Computed values

crystal	space group	case	functional	remark	result
NNb$_2$	P-31m, #162	substitutional Sb impurity at the Nb site, rich limits set by the pure elements or spontaneous vacancies, ignoring other compounds	r2SCAN meta-GGA	not checked against measurements	dissolution energy of Sb from bulk Sb (Nb-rich) 3.90 eV; dissolution energy of Sb from bulk Sb (N-rich) 2.32 eV
a free-standing (111) film of 6 cation layers cut from polar orthorhombic (Pca21) Hf0.5Zr0.5O2	-	polar axis c, Hf and Zr in alternate planes, with 1 × (OH⁻ added on the positive face and H⁺ added on the negative face), doped with 1 Sr for Hf and 1 O vacancy per 45 Å² cell, dopants in the middle layers	r2SCAN+rVV10	not checked against measurements; the doped film is only metastable	site-averaged strontium effective coordination number 7.8; average Sr–ligand distance in the first coordination shell 2.452 angstrom; average q$_{Bader}$(Sr) 1.59 e; shortest Sr–V_O distance 4.12 angstrom; bond-vector change averaged over bonds far from the dopants 0.14 angstrom
GaN (P63mc) with Bi on 2.78% of the N sites (1.2×10²¹ cm⁻³)	-	periodic array of neutral dopants, at the undoped r2SCAN lattice, no spin-orbit coupling	HSE06 on r2SCAN geometries	this method missed its lab check; other states lie between the host-like edges	calculated change in the gap between the host-like VBM and CBM on doping 0.155 eV
(2×1) Si(100) with F on every dimer atom, one each	-	etch step (*Si)GeF3 → *SiF + GeF2(g) (GeF2 leaving; once the site has reacted with 2 F2; Ge in place of the reacting Si atom), 1.18 nm² cell	transition-state theory on ωB97M-V//r2SCAN+rVV10	r2SCAN+rVV10 missed its lab check on barriers	log10(k/s⁻¹) for barrier crossing at 25 °C -7.0; log10(k/s⁻¹) for barrier crossing at 250 °C 1.6; log10(k/s⁻¹) for barrier crossing at 600 °C 6.2
vacancy-compensated Eu-doped Pca2₁ HfO$_2$, Eu on 6.25% of cation sites and vacancies on 1.56% of O sites	-	stress-free, one quasi-random Hf30Eu2O63 cell, uniform polarization reversal through the tetragonal structure	HSE06 on r2SCAN+rVV10 geometries	not checked against measurements; the tetragonal structure is distorted	ferroelectric switching barrier 65.0 meV per formula unit
YF$_3$(010) facet	-	reaction Y* + 3 F* + 2 HBr(g) → Y vacancy + YFBr2(g) + 2 HF(g) at a top Y atom (originally bonded to 8 F), 1.66 nm² cell	ωB97M-V//r2SCAN+rVV10	r2SCAN+rVV10 missed its lab check on which materials etch	overall energy of reaction per atom etched 6.59 eV
amorphous oxide of In and Ga in the atomic ratio 1:1	-	O atom (bonded to 1 In and 2 Ga; 2.94 Å from the defect) at an O vacancy holding two H (charge 0; as two H on metals; the missing O was bonded to 2 In and 1 Ga; nearest metals Ga at 1.7 Å, In at 2.2 Å, In at 2.2 Å, In at 3.6 Å and Ga at 3.7 Å)	LAK on r2SCAN geometries	such values missed their lab check; a learned potential made the glass	nuclear quadrupole coupling constant C_Q of ¹⁷O 4.99 MHz
KTaO$_3$ (perovskite, 8 f.u. cell, 6 Nb in place of Ta)	-	one quasi-random cell, stress-free, space group Cm, pseudocubic axes a ≤ b ≤ c	r2SCAN+rVV10	not checked against measurements; the cell is polar, so this may be a frozen ferroelectric's response; one mode may be slightly unstable; the soft mode is very sensitive to the pseudopotentials; includes local shifts around the defects	formal-charge ionic polarization 20.5 μC/cm2
the gas-phase ligand exchange Sn(CH3)4 + Si2H6 → SnH(CH3)3 + CH3SiH2SiH3	-	-	r2SCAN-D4//ωB97X-D3(BJ)	not checked against measurements	298 K reaction enthalpy -15.9 kJ/mol
a-SiO_x with x = 1.5 (simulation cell: Si$_{44}$O$_{66}$)	-	reaction Si-O + NH3 → Si-NH2 + H-O of one molecule with one Si-O bond, at one 1.64 Å bond picked for a low transition state, with the attacked Si bonded to 3 O and 1 Si, and the leaving O to 2 Si at an angle of 141° to the bond	r2SCAN+rVV10	not checked against measurements; the glass is a bond-switching model	pre-reaction complex (PRC) formation energy from the free gas molecule and the empty glass host -0.52 eV
Co(0001) (clean surface)	-	surface Co atom (bonded to H and 9 Co; level with the adsorbate-free surface's top heavy atom; one of 4 alike) beside the adsorbed product of the step SiH3* → SiH2* + H* (earlier: SiH4 dissociates at its bond to H), coverage 1.19 per nm²	RPBE ΔSCF on r2SCAN+rVV10 geometries	its lab check passed, but had no case like this; the product may have lower forms; about the mean of a spin-split line	E$_B$(Co 2p3/2) − E$_B$(substrate Co 2p3/2) -0.13 eV
amorphous SiO2 with 4.1 OH per nm²	-	band of the bend of OH bonded to Si (the higher in wavenumber of 2 such; one mode per cell) at the reacting site after the step O-H* + Si(nPr)(OMe)3 → O-Si(OMe)3* + C3H8, 1.5 nm² cell	rev-vdW-DF2	such values missed their lab check in r2SCAN+rVV10; one small patch, and a learned potential made the glass; the product may have lower forms	harmonic vibrational frequency 1200 1/cm